According to CCSD(T)//ωB97X-D3(BJ), the gas-phase dissociative ionization e⁻ + SiF2(NMe2) → SiF(NMe2)⁺ + F + 2 e⁻ (remark: not checked against measurements) has a thermochemical onset at 0 K of 13.36 eV.
At the r2SCAN+rVV10 level, the ligand transfer F* + AlCl(CH3)2 → CH3* + AlFCl(CH3), which hands CH3 to a top Sc atom (originally bonded to 5 F) on fivefold-coordinated site on ScF3(100) (1.62 nm² surface cell) (remark: this method missed its lab check on barriers; a higher saddle may lie on the way; a lower path may exist; the barrier may be largely the molecule's release from another site; the product has a lower form) shows a highest overall barrier between any state and a later state, with the desorption step counted of 3.65 eV.
According to scalar-relativistic r2SCAN, an isolated pair of neutral Rb and Cs atoms (lowest electronic state found) has an energy spacing of the two most stable electronic configurations identified at an interatomic distance of 2.6 Å of 0.78 eV, an energy spacing of the two most stable electronic configurations identified at an interatomic distance of 2.8 Å of 0.67 eV, an energy spacing of the two most stable electronic configurations identified at an interatomic distance of 3 Å of 0.62 eV, an energy spacing of the two most stable electronic configurations identified at an interatomic distance of 3.25 Å of 0.59 eV, an energy spacing of the two most stable electronic configurations identified at an interatomic distance of 3.5 Å of 0.57 eV and an energy spacing of the two most stable electronic configurations identified at an interatomic distance of 3.75 Å of 0.54 eV.
According to PBEsol ΔSCF on r2SCAN+rVV10 geometries, a Si atom (in SiH2; bonded to 2 H, and to O and Si of the surface) of reacted SiH2 (turned into H3OSi (with OH from the slab, on Si)) on α-cristobalite SiO2(101) with 4.9 single silanols per nm² (coverage 0.61 per nm²) (remark: its lab check passed, but had no case like this; other products may be lower) has an EB(Si 2p3/2) (adsorbate-free surface E_vac = 0, calibrated to one experimental line) of 106.73 eV and a Si 2p3/2 relative binding energy (substrate line set to zero) of -1.67 eV.
At the r2SCAN+rVV10 level, one N2 molecule in amorphous Al2O3 network (at the limiting aperture of a single model cell, centered 0.73 Å from the closest atom of the undeformed glass, with a nearest contact of 1.95 Å from diffusant N to network O) (remark: not checked against measurements; a learned potential made the glass; bonds of the glass change; for the intact gas, which may also react with the glass; the gas is partly an ion, which semilocal DFT favours; one of the path's saddles is unconfirmed, so the barrier may be too low; a lower path may be missing) shows a permeation barrier (highest point on the lowest-barrier path through the glass, relative to the free gas) of 4.98 eV, an activation energy for diffusion, from the most stable site to the top of the easiest path through the glass of 4.29 eV and a ΔE_ZPE for the barrier to permeation of 0.07 eV.
According to r2SCAN+rVV10, a GaSe-like AlS monolayer supported by a monolayer of polar α-phase In2Se3 (2×2 on √3×√3 cells, rotated by 30°, the polar layer strained to fit, the polar layer's dipole towards GaSe-type AlS, which lies on its fourfold side) (remark: not checked against measurements) has an interlayer binding energy per unit area of 11.58 meV Å⁻², a vertical distance between the nearest atomic planes of adjacent layers of 3.490 angstrom, a change in electrostatic potential from the vacuum below to the vacuum above of 1.373 V and an electron transfer from the polar layer to GaSe-type AlS of -1.18 ×10¹² cm⁻².
At the HSE06 ΔSCF on r2SCAN geometries level, S on Si's site next to Te on Si's site in diamond cubic Si (Fd-3m) (charge +2, atom: Si with 1 S at 2.28 Å and 3 Si at 2.33 to 2.37 Å, 2.3 Å from the defect) (remark: such values missed their lab check; one k-point can split like atoms by about 0.3 eV; the frozen core may make Si's shifts 10 to 20% too large) shows a Si 2p core-electron binding energy shift (ΔCEBE) relative to the pristine lattice of 1.48 eV.
According to rev-vdW-DF2//r2SCAN+rVV10, the reaction MoO2Cl2 → MoO2Cl* + Cl* (dissociative adsorption) on GaN(10-10) clean surface (0.99 nm² surface cell) (remark: not checked against measurements) has an energy of reaction, from isolated reactants to product of -3.06 eV.